{"compound": "gas-phase formation of AlHCl2 and AlH2Cl from AlCl3 and AlH3 via ligand exchange", "method": "PBE0-D3(BJ)//ωB97X-D3(BJ)", "remark": "not checked against measurements", "reaction enthalpy at 298 K [kJ/mol]": -18.4}
{"compound": "bare Cu(111)", "system": "reaction Ru(dmbd)(CO)3 → Ru(CO)3* + dmbd* (Ru(dmbd)(CO)3 = tricarbonyl(2,3-dimethylbutadiene)ruthenium) at a full inhibitor layer of butylphosphonic acid (bound by BuPO3H2 → PC4H10O3* + ½ H2; 5.4 per nm²), 1.48 nm² cell, gas at 10 Pa", "method": "transition-state theory on rev-vdW-DF2//r²SCAN+rVV10", "remark": "not checked against measurements; a surface atom is drawn up, over an unknown barrier; from a constrained structure, not a true saddle; its electronic state is in doubt; the final products' energy is unknown; the top may be a constrained point on the way into the layer; with estimated vibrations", "log10 of the net rate per site in s⁻¹, ignoring competing reactions (150 °C)": -43.4, "log10 of the net rate per site in s⁻¹, ignoring competing reactions (250 °C)": -35.8, "log10 of the net rate per site in s⁻¹, ignoring competing reactions (350 °C)": -30.6}
{"compound": "m-HfO2", "system": "interstitial nickel atom, charge -1, spin 1/2, about C1 symmetry, nucleus: Hf with 7 O at 2.10 to 2.26 Å and 1 Ni at 2.71 Å, 2.71 Å from the atom with the most spin", "method": "PBEsol on HSE06 geometries", "remark": "this charge is never the stable one", "net spin on the atom (in its Voronoi cell) [electrons]": 0.038}
{"compound": "a-Al2O3 (7.2 OH/nm²)", "system": "tetrakis(dimethylamido)hafnium adsorbed on a full inhibitor layer of butylphosphonic acid (bound by BuPO3H2 + OH* → PC4H10O3* + H2O; 5.4 per nm²), less one molecule per cell,, in-plane cell area 1.11 nm², pressure of the gas 10 Pa", "method": "transition-state theory on ωB97M-V//r²SCAN+rVV10", "remark": "not checked against measurements; one patch of a glass that a learned potential made; the reference layer relaxed to a lower form; the slab has a lower form; with estimated vibrations", "log10 of the equilibrium fractional coverage by the intact molecule, ignoring reactions (250 °C)": -5.9}
{"compound": "gas-phase formation of MoHBr3 and AlH2Br from MoBr4 and AlH3 via ligand exchange", "method": "CCSD(T)//ωB97X-D3(BJ)", "remark": "not checked against measurements", "reaction enthalpy at 298 K [kJ/mol]": -45.5}
{"compound": "reaction NH3* + F* → NH2* + HF* on Mo(110) precovered with 7.1 F per nm²", "system": "periodic surface cell of 1.12 square nanometres", "method": "harmonic transition-state theory on r²SCAN+rVV10//rev-vdW-DF2", "remark": "the same calculation in rev-vdW-DF2 missed its lab check on clean surfaces' barriers; the layer rearranges into a higher form than its reference, and a lower one may exist; an adsorbed state may be short-lived", "log10 of the backward rate constant in s⁻¹ (300 °C, per site at unit coverages)": 12.6}
{"compound": "gas-phase reaction Ga(Me-amd) + H2O → Ga(OH) + HMe-amd", "system": "Me-amd: N,N'-dimethylacetamidinato", "method": "r²SCAN-D4//PBE0-D3(BJ)", "remark": "not checked against measurements", "reaction enthalpy at 298 K [kJ/mol]": -6.2}
{"compound": "CaF2-type CoSi2", "system": "gallium-for-silicon substitution", "method": "PBEsol", "remark": "not checked against measurements", "isotropic principal value of the elastic dipole (positive if it expands the crystal) [eV]": 3.9}
{"compound": "isolated Ag atom on substrate-free single-layer h-BN with a 21.8° misorientation tilt boundary of pentagons and heptagons having homonuclear N-N bonds", "system": "at the top of the penetration barrier", "method": "r²SCAN+rVV10", "deformation energy of the sheet [eV]": 8.28}
{"compound": "Ta2Si", "space_group": "I4/mcm", "system": "Si on Ta's site", "method": "r²SCAN + dilute-defect thermodynamics", "remark": "not checked against measurements", "effective formation energy at low temperature (stoichiometric crystal) [eV]": 2.71}
{"compound": "1L-MoSe2 on polar 1L-Ga2Se3 (α-In2Se3 type)", "system": "2×2 top layer, 30° interlayer rotation, √3×√3 polar bottom layer strained to fit, its intrinsic dipole pointing away from MoSe2 above its sixfold side", "method": "rev-vdW-DF2", "remark": "not checked against measurements", "valence band maximum relative to the vacuum above [eV]": -5.544, "conduction band minimum relative to the vacuum above [eV]": -5.086}
{"compound": "the gas-phase dissociation BiI⁻ → Bi + I⁻", "method": "ωB97M-V//ωB97X-D3(BJ)", "remark": "not checked against measurements; a ground state's spin is unsure", "dissociation energy at 0 K [eV]": 0.98}